{"formula": "C15 YbIr2", "xc": "r²SCAN", "lightness (L*)": 87, "CIELAB a* (+ red, − green)": -1, "b* value": 1, "CIE 1976 a,b chroma": 1}
{"formula": "TlBa2CuO5 (Tl-1201)", "xc": "r²SCAN", "b* value": -4}
{"formula": "Cm", "sg": "Fm-3m", "xc": "r²SCAN", "b* value": 4, "CIE 1976 a,b chroma": 4}
{"formula": "ErPdIn", "sg": "P-62m", "xc": "r²SCAN", "CIELAB a* (+ red, − green)": -1}
{"formula": "LaRu2Ga2C", "sg": "P4/mmm", "xc": "r²SCAN", "CIE 1976 a,b chroma": 5}
{"formula": "V2AuAl", "sg": "I4/mmm", "xc": "r²SCAN", "CIELAB a* (+ red, − green)": -1}
{"formula": "Co3Al3Si", "sg": "R-3m", "xc": "r²SCAN", "CIELAB a* (+ red, − green)": 2}
{"formula": "Ni2InO4", "sg": "Fd-3m", "xc": "r²SCAN+U", "lightness (L*)": 37, "CIELAB a* (+ red, − green)": 17, "b* value": -1, "CIE 1976 a,b chroma": 17}
{"formula": "CoPd7", "sg": "Fm-3m", "xc": "r²SCAN", "lightness (L*)": 86, "CIELAB a* (+ red, − green)": 1, "b* value": 4, "CIE 1976 a,b chroma": 4}
{"formula": "MgCo6Ge6", "sg": "P6/mmm", "xc": "r²SCAN", "b* value": 5}
{"formula": "Ni3RhAl4", "sg": "P4/mmm", "xc": "r²SCAN", "b* value": -1}
{"formula": "Ta6Nb5", "sg": "C2/m", "xc": "r²SCAN", "b* value": -4, "CIE 1976 a,b chroma": 5}
{"formula": "Pd6PtAg", "sg": "Fm-3m", "xc": "r²SCAN", "b* value": 3}
{"formula": "Am2O2Cl", "sg": "P-3m1", "xc": "r²SCAN", "b* value": -2}
{"formula": "ordered CoGa0.75Al0.25", "sg": "P4/mmm", "xc": "r²SCAN", "CIELAB a* (+ red, − green)": 1}
{"formula": "ε-Ag3Sn", "sg": "Pmmn", "xc": "r²SCAN", "b* value": -3}
{"formula": "Rh7B3", "sg": "P6_3mc", "xc": "r²SCAN", "b* value": 6, "CIE 1976 a,b chroma": 6}
{"formula": "Ti5NbC3", "sg": "C2/m", "xc": "r²SCAN", "CIELAB a* (+ red, − green)": -1, "CIE 1976 a,b chroma": 1}
{"formula": "CaNi", "sg": "R-3m", "xc": "r²SCAN+rVV10", "CIE 1976 a,b chroma": 5}
{"formula": "Sc2Ir4GaAl", "sg": "P4/mmm", "xc": "r²SCAN", "CIELAB a* (+ red, − green)": -7}
{"formula": "Ho2Au2In", "sg": "P4/mbm", "xc": "r²SCAN", "b* value": 5}
{"formula": "Ba2TaO4", "sg": "I4/mmm", "xc": "r²SCAN", "CIELAB a* (+ red, − green)": 20, "b* value": -7, "CIE 1976 a,b chroma": 21}
{"formula": "SmRh4B4", "sg": "P4_2/nmc", "xc": "r²SCAN", "CIELAB a* (+ red, − green)": 2}